DFT results

crystal  method  remark  minimum Co-Co distance [Å]  d_min(Co-Si) [Å]  minimum Si-Si distance [Å]
Σ51 (551)[1-10] symmetric tilt grain boundary in fluorite CoSi2  r2SCAN  may include another fault beside the boundary; a lower structure may exist; may depend on the cell's size  2.89  2.21  2.33